Calculated properties

Ti2Zr2MoC5 (No. 160), neutral C vacancy defect (Vac_C) (site 5 of 5), 40-atom supercell, elemental reference states
functional: DFT-PBEsol
defect formation energy: -0.05 eV

Ge10Si3C3 (P3m1), neutral Ge vacancy (site 3 of 10), 48-atom cell
functional: GFN1-xTB (tight binding)
remark: doubtful: a label or description may not fit the structure that was computed
N(E) within ~0.4 eV of E_F: 0.227 states/eV per atom

MgPt2In (No. 139), (100) facet, 10.4-Å-thick slab
functional: r²SCAN+rVV10
work function φ: 4.25 eV

Ca2SnO4 (No. 55), Bi dopant on a Ca site (Bi_Ca), substituted fraction x = 1/8
functional: DFT-r2SCAN
substitution energy: 6.77 eV

stannite-type Cu2ZnSnSe4
functional: MS-B86bl
calculated width of the largest electronic gap close to E_F: 0.294 eV
calculated E_LUMO − E_HOMO: 0.000 eV
expt.: Cu2ZnSnSe4 (kesterite, I-4): band gap 1.0 eV (approximate value)

Fe2TiO5 (No. 15), vanadium dopant on a Ti site, substituted fraction x = 1/4
functional: r²SCAN+rVV10
substitution energy: 2.14 eV

SrCa2YPt (No. 10), W dopant on a Sr site (W_Sr), substituted fraction x = 1/6
functional: DFT-PBEsol
N(E) within ~0.4 eV of E_F: 0.930 states/eV per atom

HfPt4Se10 (P-3m1), neutral H interstitial, 45-atom cell
functional: GFN1-xTB (tight binding)
N(E) within ~0.4 eV of E_F: 0.345 states/eV per atom